low quartz (SiO2), S incorporated on the O sublattice neighboring P incorporated on the Si sublattice, charge 0, spin 1/2, about C1 symmetry, nucleus: O with 2 Si at 1.61 Å, 4.81 Å from the atom with the most spin / DD-PBE0 on HSE06 geometries (remark: this charge is never the stable one) / ¹⁷O Fermi contact term -8.51 MHz / anisotropic ¹⁷O hyperfine coupling constant b (A∥ = a + 2b) -1.57 MHz / ¹⁷O C_Q -5.73 MHz / atomic spin population (Voronoi partitioning) 0.016 electrons
product complex (PC) for the ligand exchange WOF4(g) + Al(CH3)2Cl(g) → WOClF3(g) + Al(CH3)2F(g), singlet / ωB97X-V / F–Al bond length (additional bond between the reactants) 1.90 Å / F-Al MBO (additional reactant–reactant bond) 0.46 / total Hirshfeld charge of the reactant 1 fragment -0.09 e
adsorbed CH2CCH on Pt(111) / optB88-vdW//rev-vdW-DF2 (remark: the same calculation in rev-vdW-DF2 missed its lab check) / formation energy with CH4(g) and H2(g) as reference states 2.87 eV
clean InP(110) surface, reaction Bi(CH3)3(g) → Bi(CH3)2* + CH3* (dissociative adsorption; Bi(CH3)2 goes to the P atom and CH3 to the In atom) at two bonded surface atoms (bare In and bare P), 1.47 nm² cell / r²SCAN+rVV10 / ZPE correction to the activation energy relative to the adsorbed state -0.04 eV / vibrational zero-point contribution to the saddle-point energy relative to the reactants at infinite separation -0.02 eV / zero-point correction to the adsorption energy of the unreacted molecule 0.02 eV / ZPE(product) − ZPE(separated reactants) 0.01 eV
luzonite Ga0.75Al0.25As in P-43m, No. 215, Ag incorporated on the Al sublattice, an ordered alloy / HSE06 / zero-phonon transition energy for electron capture by the q = -1 defect 0.90 eV
R3m phase of InGaZnO4 with zirconium impurities occupying 4% of the indium lattice sites (4.9×10²⁰ per cm³), crystal with Ga and Zn in separate layers, periodic array of neutral dopants, at the undoped r2SCAN lattice, no spin-orbit coupling / LAK on r²SCAN geometries (remark: not checked against measurements) / folding-corrected band slope dE/dk at the Fermi surface relative to the undoped band's 0.99 / Bloch spectral weight of the unfolded band at the Fermi level E_F 99 % / projection of the band onto Zr atoms at the Fermi surface 0.2 % / projection of the pristine host band onto the atom the dopant replaces, at the Fermi surface 1.1 %
Br-terminated Ge(100)-(2×1) (one Br per dimer atom), etch step (*Ge)2GeBr2 + H2O(g) → (*Ge)GeBr2(OH) + *GeH (H2O breaking the Ge-Ge back bond; once the site has reacted with 1 Br2), 1.28 nm² cell / HSE06-D3(BJ)//r²SCAN+rVV10 (remark: includes the strain of a crowded layer; its k-points omit Γ, so the gap may be too wide; one ligand starts as a bridge to another atom; other bonds change too) / theoretical thin-slab band gap including surface states with the products adsorbed 1.70 eV
gas-phase dissociative ionization e⁻ + Hf(NHMe)(NMe2)3 → Hf(NMe2)3 + NHMe⁺ (rearranged) + 2 e⁻ / ωB97M-V//ωB97X-D3(BJ) (remark: not checked against measurements) / thermochemical reaction threshold ΔE(0 K) 10.30 eV